| Formula | System | Functional | Remark | Average phonon-defect scattering rate at 2 THz [ns⁻¹] | Average phonon-defect scattering rate at 3 THz [ns⁻¹] | Average phonon-defect scattering rate at 4 THz [ns⁻¹] | Average phonon-defect scattering rate at 6 THz [ns⁻¹] | Average phonon-defect scattering rate at 8 THz [ns⁻¹] | Average phonon-defect scattering rate at 12 THz [ns⁻¹] |
|---|---|---|---|---|---|---|---|---|---|
| 4H-SiC | Ag substitutional on C (Ag_C), 4H, hexagonal carbon site, +3 charge state, defect density 1e20 cm⁻³, electron-phonon scattering neglected | PBEsol (partly with r2SCAN force constants) + T-matrix and Boltzmann transport | the same calculation in r2SCAN missed its lab check on dopants that give free carriers; the defect's scattering is probably a little low; from a small supercell, whose images affect the defect strongly | 270 | 9.5 | 13 | 41 | 120 | 130 |